DFT results

the reaction Ru(CH3)(CO)2* → Ru(CH3)(CO)* + CO* on Ru(0001) by rev-vdW-DF2 -> Ru-O distance in the transition state (breaking bond) 2.83 Å, magnitude of the transition state's imaginary frequency (rigid slab) 86 cm-1, net Bader charge on the adsorbate in the transition state -0.69 e, zero-point correction to the forward barrier -0.01 eV
hydroxylated monoclinic ZrO$_2$($\bar{1}$11) with 4.5 bridging OH nm⁻², reaction [C2H3O2]* + MoCl5 → Cl* + [C2H3O2]MoCl4* at a full inhibitor layer of acetic acid (bound by AcOH + OH* → C2H3O2* + H2O; 4.5 per nm²), less one molecule per cell,, 1.33 nm² supercell, gas pressure 10 Pa by transition-state theory on HSE06-D3(BJ)//r2SCAN+rVV10 (remark: not checked against measurements; from a constrained structure, not a true saddle; in the adsorbed product the ligand only bridges to the surface; the product can fall back, so it assumes a further step that takes 1 s; the true top may be higher; with estimated vibrations) -> log10 of the net rate per site in s⁻¹, ignoring competing reactions (250 °C) -2.4, log10 of the net rate per site in s⁻¹, ignoring competing reactions (400 °C) -4.9, log10 of the net rate per site in s⁻¹, ignoring competing reactions (550 °C) -6.6